First-principles data

Compound; Case; Theory; Remark; Energy measured from the phase-separated perovskites 0.625 CaTiO₃ + 0.375 CaHfO₃ [meV per formula unit]
perovskite CaTiO₃:Hf (3 Hf_Ti per 8 f.u.); single SQS, relaxed to zero stress; HSE06 on r2SCAN+rVV10 geometries; not checked against measurements; 67.0